Compound & System & Method & Remark & Energy relative to the wurtzite-type (B4) structure [meV per formula unit] \\
\hline
rock-salt AlN co-doped with 4.17 at.% Sr and 4.17 at.% Sn (cation basis) & no applied stress, one SQS realization with cell contents Al44Sr2Sn2N48 & PBEsol & the same calculation in r2SCAN+rVV10 missed its lab check & 307.4 \\